{"formula": "cubic BaO(100) on top of orthorhombic antiperovskite Ba3GeO(010)", "xc": "r2SCAN+rVV10 with HSE06 band edges", "valence offset (film less substrate) [eV]": -2.42, "conduction offset (film less substrate) [eV]": 0.23}
{"formula": "P-4m2 AlInAs2(001) [zincblende (100)] on I4mm Pb2ZrTiO6(110) [perovskite (100)]", "xc": "r2SCAN+rVV10 with HSE06 band edges", "remark": "this method missed its lab check", "valence offset (film less substrate) [eV]": 2.56, "conduction offset (film less substrate) [eV]": 0.84}